{"formula": "Na₂HgF₄", "sg": "C2/m, #12", "xc": "PET-MAD-S 1.6 (machine-learned potential)", "cell volume per atom [A^3/atom]": 14.9}
{"formula": "NbMoS4", "sg": "Pmmn", "xc": "rev-vdW-DF2", "cell volume per atom [A^3/atom]": 18.6}
{"formula": "AgCu₂AsSe₄", "sg": "Fmm2, #42", "xc": "PET-OMat-S (machine-learned potential)", "cell volume per atom [A^3/atom]": 23.5}
{"formula": "SnGe", "sg": "P6₃/mmc, #194", "xc": "CHGNet 0.3.0 (machine-learned potential)", "remark": "doubtful: it relaxed to a cell whose proportions differ from the given one's by over 8%", "cell volume per atom [A^3/atom]": 29.9}
{"formula": "TiNi₆Ga", "sg": "P4/mmm, #123", "xc": "HSE06 hybrid DFT", "cell volume per atom [A^3/atom]": 11.2}
{"formula": "MoCrMnAl", "sg": "F-43m", "xc": "DFT-LDA", "cell volume per atom [A^3/atom]": 12.4}
{"formula": "Y2Ni2Sn", "sg": "Immm", "xc": "r2SCAN meta-GGA", "cell volume per atom [A^3/atom]": 19.8}
{"formula": "BiSbSe₂Te", "sg": "P2₁/m, #11", "xc": "rVV10", "cell volume per atom [A^3/atom]": 31.1}
{"formula": "LaAu4AgGa2", "sg": "R-3m", "xc": "r2SCAN meta-GGA", "cell volume per atom [A^3/atom]": 20.1}
{"formula": "RaAlSiH", "sg": "P3m1", "xc": "HSE06 hybrid DFT", "cell volume per atom [A^3/atom]": 22.3}
{"formula": "Mo₂Se₃Te", "sg": "Pm, #6", "xc": "r2SCAN+D3(BJ)", "cell volume per atom [A^3/atom]": 22.3}
{"formula": "ScPd₆Sb", "sg": "P4/mmm, #123", "xc": "DFT (PBEsol)", "cell volume per atom [A^3/atom]": 15.5}
{"formula": "BaTa₂Se₂S₄", "sg": "Cm, #8", "xc": "DFT (PBEsol)", "cell volume per atom [A^3/atom]": 27.1}
{"formula": "W₃PN₂", "sg": "P6̄2c, #190", "xc": "DFT (PBEsol)", "cell volume per atom [A^3/atom]": 11.6}
{"formula": "Rh₃Pb", "sg": "Fmmm, #69", "xc": "PET-MAD-S 1.6 (machine-learned potential)", "cell volume per atom [A^3/atom]": 15.7}
{"formula": "Ni₅Sn₃", "sg": "Cmmm, #65", "xc": "r2SCAN meta-GGA", "cell volume per atom [A^3/atom]": 14.1}
{"formula": "Ti12FeCo3", "sg": "C2/m", "xc": "r2SCAN meta-GGA", "cell volume per atom [A^3/atom]": 14.8}
{"formula": "Al3AsSb2", "sg": "I-4m2", "xc": "r2SCAN meta-GGA", "cell volume per atom [A^3/atom]": 27.2}
{"formula": "La₄CoBi₂", "sg": "Cmmm, #65", "xc": "AM05", "cell volume per atom [A^3/atom]": 29.5}
{"formula": "Cr₂Pd₅Pt", "sg": "I4/mmm, #139", "xc": "MACE-MPA-0 (machine-learned potential)", "remark": "not the ground state", "cell volume per atom [A^3/atom]": 15.1}
{"formula": "Ta₂Nb₄MoW₅", "sg": "Cm, #8", "xc": "DFT (PBEsol)", "cell volume per atom [A^3/atom]": 16.4}
{"formula": "Ti₂ZnGe₃", "sg": "Amm2, #38", "xc": "PET-OMat-S (machine-learned potential)", "cell volume per atom [A^3/atom]": 16.0}
{"formula": "YAgZrS₄", "sg": "Imma, #74", "xc": "SCAN", "cell volume per atom [A^3/atom]": 23.5}
{"formula": "Ni4Au2Si7", "sg": "C2/m", "xc": "r2SCAN meta-GGA", "cell volume per atom [A^3/atom]": 13.8}